Calculated properties

With r2SCAN + transition-state theory with r2SCAN vibrations, we obtain for the W adatom on the Si-terminated (101) surface of C11b WSi₂ (most stable termination, unreconstructed) (remark: this method missed its lab check on pure metals' adatoms; uses lower magnetic states in which it wasn't relaxed; this ideal face wouldn't be stable in equilibrium) a log10 D of the defect itself, not weighted by its concentration, in cm²/s at 300 °C along [010] of -10.9.
With r2SCAN+rVV10//rev-vdW-DF2, we obtain for Rh(CH₂CHCH₂)₃* → Rh(CH₂CHCH₂)₂* + CH₂CHCH₂* on CO-precovered Rh(211) (7.3 CO/nm²) (lateral cell area: 1.78 nm²) (remark: the same calculation in rev-vdW-DF2 missed its lab check on clean surfaces' barriers; an adsorbed state may be short-lived; the slab's lower magnetic state isn't used) an Ea from the adsorbed reactant of 0.00 eV.
With HSE06 on r2SCAN geometries, we obtain for an O atom (bonded to 2 In and 1 Zn; 3.06 Å from the defect) at an O vacancy with one H 2.5 Å away (charge -1; as H on metal; the missing O was bonded to 3 In and 1 Zn; the metals nearest to the vacant site are In at 1.6 Å, In at 1.8 Å, Zn at 2.7 Å, In at 2.7 Å and In at 3.3 Å) in amorphous In-Ga-Zn oxide (In:Ga:Zn = 5:1:3) (remark: such values missed their lab check; a learned potential made the glass; metals trap two of the electrons, and in HSE06 such forms are almost never as stable as charge +1) an electric quadrupole coupling constant C_Q of the O-17 nucleus of 4.72 MHz.
Calculations on the reaction OH(surface) + HCl(g) → Cl(surface) + H2O(g) on OH-terminated Si(111) (one OH per top Si) with 7.8 OH per nm² replaced by Cl (A = 1.15 nm² per surface cell) with HSE06//r2SCAN+rVV10 (remark: r2SCAN+rVV10 missed its lab check on metals) yield a mean energy change of the reaction on going from zero to this coverage of -0.11 eV and a ΔEr averaged over the coverage interval starting at 5.2 nm⁻² and ending at this coverage of -0.07 eV.